DFT results

[PBEsol] tantalum niobium carbide (Ta5NbC3) [P31m]: elastic tensor component C33 = 514.0 GPa, elastic tensor component C44 = 129.4 GPa, Hill-averaged Poisson ratio = 0.272, longitudinal acoustic velocity (polycrystalline average) = 5.726 km s⁻¹, polycrystalline shear wave velocity = 3.206 km s⁻¹, Debye temperature from elastic constants = 444.6 K
[HSE06] tantalum tungsten nitride (TaW2N3) [R32]: elastic tensor component C33 = 786.2 GPa, elastic tensor component C44 = 172.2 GPa, Hill-averaged Poisson ratio = 0.279, longitudinal acoustic velocity (polycrystalline average) = 6.532 km s⁻¹, polycrystalline shear wave velocity = 3.614 km s⁻¹, Debye temperature from elastic constants = 552.1 K
[HSE06] potassium titanium tungsten nitride (K2TiWN4) [I-4]: elastic tensor component C33 = 83.85 GPa, elastic tensor component C44 = 27.79 GPa, Hill-averaged Poisson ratio = 0.283, longitudinal acoustic velocity (polycrystalline average) = 4.809 km s⁻¹, polycrystalline shear wave velocity = 2.646 km s⁻¹, Debye temperature from elastic constants = 338.6 K
[PBEsol] lanthanum cobalt nickel carbide (La2CoNiC) [P4/mmm]: elastic tensor component C33 = 321.8 GPa, elastic tensor component C44 = 12.86 GPa, Hill-averaged Poisson ratio = 0.341
[r²SCAN] C1 Hf2 S1 [P63/mmc], on the lattice of Hf2CSe: elastic tensor component C33 = 287.9 GPa, elastic tensor component C44 = 108.3 GPa, Hill-averaged Poisson ratio = 0.182, longitudinal acoustic velocity (polycrystalline average) = 5.178 km s⁻¹, polycrystalline shear wave velocity = 3.229 km s⁻¹, Debye temperature from elastic constants = 422.4 K
[r²SCAN] NiAl5 [P-3m1]: elastic tensor component C33 = 196.5 GPa, elastic tensor component C44 = 43.35 GPa, Hill-averaged Poisson ratio = 0.317, longitudinal acoustic velocity (polycrystalline average) = 6.761 km s⁻¹, polycrystalline shear wave velocity = 3.501 km s⁻¹, Debye temperature from elastic constants = 476.7 K
[HSE06] Mo4AlGeC2 [P-6m2], on the lattice of Nb4AlGeC2: elastic tensor component C33 = 258.2 GPa, elastic tensor component C44 = 73.92 GPa, Hill-averaged Poisson ratio = 0.271, longitudinal acoustic velocity (polycrystalline average) = 5.829 km s⁻¹, polycrystalline shear wave velocity = 3.265 km s⁻¹, Debye temperature from elastic constants = 446.2 K
[r²SCAN] intermetallic La6Co2Pt [P-31m], on the lattice of La6Co2Ni: elastic tensor component C33 = 32.36 GPa, elastic tensor component C44 = 3.42 GPa, Hill-averaged Poisson ratio = 0.358